near-interfacial V_O in model 2 of an amorphous SiO2/InGaZnO4 bilayer, both layers amorphous, 5.7 Å into the a-SiO2 from interface 2 / HSE (remark: one site in one model; one charge is only metastable; includes a wider rearrangement of the stack; this method missed its lab check) / +2/+1 trap level above the valence band edge of amorphous InGaZnO4: 4.43 eV / +2/0 trap level above the valence band edge of amorphous InGaZnO4: 3.39 eV